Ca3SiO [Imma] / GGA-PBEsol / formation energy per atom -1.55 eV/atom
GeC3O8 [C2], substitutional nitrogen impurity at the oxygen site (site 4 of 4), 6.25% N / mBJ / total magnetization of the cell 1 μ_B / highest spin moment of any atom 0.671 μ_B
9R-zinc(II) sulfide(11-20) surface, 5.8 Å film / HSE / theoretical bandgap energy 3.81 eV; vs measured: bulk ZnS (phase not stated): band gap = 3.54 eV (bulk)
Sc4YN5(100) surface [C2/m], 18.8 Å film / rev-vdW-DF2 / electron affinity χ 3.83 eV
Ti, (10-10) film, about 10 Å thick, with Ta for the outermost Ti / RPBE / theoretical bandgap energy 0.00 eV
ZnCdCa(010) surface [Ima2], 16.0 Å film / RPBE+D3 (remark: doubtful: it includes the strain energy of another functional's geometry) / γ_surf 0.96 J/m^2
AlGa3N3As [P3m1], substitutional carbon impurity at the nitrogen site (site 3 of 3), 1 in 12 / LDA (remark: doubtful: it includes the strain energy of another functional's geometry) / substitutional energy 1.91 eV
AuIn4 [Ccce], (001) surface, 9.6 Å film / GGA-PBEsol / average nearest-neighbor distance ⟨d_NN⟩ 2.773 Å / slab thickness between the outermost nuclei 8.216 Å / shortest interatomic distance 2.736 Å
tantalum mononitride (TaN), thin film exposing the (11-20) face, about 7 Å thick, with W for the outermost Ta / RPBE / work function φ 4.61 eV
AlGa3Sc4N8 [Cm] / WC / atomic volume 10.3 Å3/atom
CoFe2, thin film exposing the (010) face, about 8 Å thick ({110} on the underlying cubic axes), with Ru for the outermost Fe / GGA-PBEsol / mean density of states in a window of roughly ±0.2 eV centred on E_F 1.297 states/eV per atom / spin polarization near the Fermi level -6.97 % / highest spin moment of any atom 2.332 μ_B
Zn3SSe2 [Cmc2_1] / r²SCAN / theoretical minimum direct band gap 2.199 eV